r2SCAN meta-GGA run on Ge2Ru2Sr (I4/mmm) finished: superconducting Tc (mu* = 0.10) = 0.00 K, superconducting Tc (mu* = 0.16) = 0.00 K
r²SCAN+U run on Mn3O7Zn (R-3) finished: Zn RMS displacement per axis at 298 K = 0.079 Å, Mn RMS displacement per axis at 298 K = 0.064 Å, O RMS displacement per axis at 298 K = 0.076 Å
r²SCAN and HSE06 run on FGd4Na5O16Si4 (I-4) finished: C11 = 170 GPa, C12 = 83.6 GPa, C13 = 74.1 GPa, C33 = 200 GPa, C44 = 52.5 GPa, C66 = 44.6 GPa
r²SCAN + SOC run on AgSSe2SrY (Cmcm), mobile electrons finished: thermoelectric power at 900 K and a carrier density of 1e+18 cm⁻³ = -608 μV K⁻¹, thermoelectric power at 900 K and a carrier density of 1e+19 cm⁻³ = -410 μV K⁻¹, thermoelectric power at 900 K and a carrier density of 1e+20 cm⁻³ = -222 μV K⁻¹, thermoelectric power at 900 K and a carrier density of 1e+21 cm⁻³ = -80 μV K⁻¹
PBEsol + SOC run on Ca2PtGe3 (P6/mmm) finished: intraband plasma frequency Ω_p = 2.9 eV, r.m.s. band velocity at the Fermi level = 0.55 ×10⁶ m/s, D(E_F) including both spins = 0.23 per eV per atom, electron–phonon mass-enhancement parameter λ = 0.30, transport electron-phonon coupling constant = 0.34, phonon energy at which the cumulative transport electron-phonon coupling reaches half its total = 9.7 meV
r²SCAN + SOC run on Ag3S2SbSe2 (C2) (remark: The undoped crystal's own electrons and holes change the coefficient by 10 μV/K or more up to 10¹⁸ per cm³ at 600 K and up to 10¹⁹ at 900 K, and the second set's often at heavier doping and lower temperature too. Those values, of which some even have their sign reversed, hang on the gap, and on giving electrons and holes the same relaxation time. r2SCAN usually makes a gap too narrow. HSE06 gives these bands a gap of 1.07 eV) finished: S (undoped, highest-σ direction, 300 K) = -158 μV K⁻¹, S (undoped, highest-σ direction, 600 K) = -179 μV K⁻¹, S (undoped, highest-σ direction, 900 K) = -160 μV K⁻¹, zero-doping Seebeck coefficient at room temperature in the second most conductive principal direction = -546 μV K⁻¹, zero-doping Seebeck coefficient at 600 K in the second most conductive principal direction = -251 μV K⁻¹, zero-doping Seebeck coefficient at 900 K in the second most conductive principal direction = -167 μV K⁻¹
r2SCAN meta-GGA run on CCa4N4 (Pnma) finished: high-frequency relative permittivity = 4.58, ionic part of the relative permittivity = 10.2, index of refraction = 2.14, birefringence δ = 0.080, reflectivity below the band gap = 0.132, α_e = 18.2 Å³ per formula unit
r2SCAN meta-GGA run on BaO3RhSr (C2/m), 600 K finished: phonon frequency below which 50% of the heat is carried for a grain size of 100 nm = 71 cm^-1, phonon frequency below which 90% of the heat is carried for a grain size of 100 nm = 237 cm^-1
r2SCAN meta-GGA run on C3Cr2N6 (R-3c) finished: direction-averaged coefficient of linear thermal expansion (CLTE) at room temperature = 4.7 10⁻⁶/K, linear thermal expansivity α averaged over the range 300–1000 K = 5.9 10⁻⁶/K, α_L (full QHA, 300 K) = 4.7 10⁻⁶/K, Grüneisen parameter γ at room temperature = 0.54, isochoric temperature derivative of pressure at room temperature = 1.2 MPa/K, zero-point volume expansion = 0.76 % of volume
r²SCAN+U and HSE06 run on TbCrO4 (I4122) finished: maximum polar-mode LO frequency ω_LO = 947 cm^-1
r2SCAN meta-GGA run on MoO3 (Pna2_1) (remark: signs depend on the cell's orientation) finished: nonlinear optical coefficient d33 = -11.4 pm/V, nonlinear optical coefficient d32 = 2.08 pm/V, nonlinear optical coefficient d31 = 0.61 pm/V
PBEsol + SOC run on AgHf2 (I4/mmm) finished: intraband plasma frequency Ω_p = 3.6 eV, r.m.s. band velocity at the Fermi level = 0.48 ×10⁶ m/s, logarithmic average phonon frequency ω_log = 9.8 meV, coupling-weighted RMS phonon energy = 12 meV, EPC constant λ × second moment of the phonon energy ⟨ω²⟩ = 32 meV², energy below which phonons contribute 50% of the EPC constant λ = 11 meV